Simulation summary

Task: estimate the r²SCAN result for an ordered alloy with germanium at a site fraction x = 1/8 on the indium sublattice of InP [F-43m, no. 216] (In$_7$GeP$_8$ (F-43m), uncharged cell, stretched in the [111] direction with all other strains free to relax) (remark: on a k-mesh that may miss the band edges).
Answer: calculated band gap at 12.5% tensile strain (highest occupied to lowest unoccupied level, zero if the solute adds carriers) 0.00 eV, calculated band gap at 15% tensile strain (highest occupied to lowest unoccupied level, zero if the solute adds carriers) 0.00 eV, calculated band gap at 17.5% tensile strain (highest occupied to lowest unoccupied level, zero if the solute adds carriers) 0.00 eV and calculated band gap at 20% tensile strain (highest occupied to lowest unoccupied level, zero if the solute adds carriers) 0.00 eV

Q: What does r²SCAN give for CuI [F-43m, no. 216] ((111)[1-10] shear loading, all other σ$_{ij}$ = 0) (remark: on a k-mesh that may miss the band edges)?
A: The calculated bandgap under a shear strain of 0% is 1.68 eV, the calculated bandgap under a shear strain of 1.4% is 1.66 eV, the calculated bandgap under a shear strain of 3.5% is 1.64 eV, the calculated bandgap under a shear strain of 7% is 1.62 eV, the calculated bandgap under a shear strain of 10.5% is 1.60 eV and the calculated bandgap under a shear strain of 14% is 1.58 eV.